First-principles data

Formula, System, Method, Remark, "Infrared intensity (per cell, field normal to the surface) [km/mol]"
amorphous SiO2 with 4.1 OH per nm², "band of the bend of OH bonded to Si (the 2nd highest in wavenumber of 3 such; one mode per cell) at the reacting site before the step O-H* + SiMe3(OMe) → O-SiMe2(OMe)* + CH4, 1.5 nm² cell", PBEsol, "not checked against measurements; one small patch, and a learned potential made the glass", 2.8